Computed values

Formula  Space group  Functional  Bulk modulus [GPa]
tetragonal BaPo$_2$Sr  P4/mmm  r2SCAN  29